We ran PBEsol on YScGaN3 in Cm (+4.5% (001) biaxial strain) and found that its volume per atom is 12.5 A^3/atom.

When NbW2SnSi5 in Cm is calculated with r²SCAN, the average DOS within approximately ±0.2 eV of the Fermi level is 0.277 states/eV per atom.

We ran LDA on Mn2HfTiO6 in R3 (+1% biaxial strain in the (0001) plane) and found that its largest local magnetic moment (spin contribution) is 4.093 μB, its elastic strain energy is 1.689 meV/atom and its mean biaxial stress (tension positive) is 2.797 GPa.

We ran PBE on KRbAu2 in Fm-3m (-1.6% (001) biaxial strain) and found that its wavenumber of the lowest-lying optical phonon at the Brillouin zone centre (negative if imaginary) is 30.61 cm-1.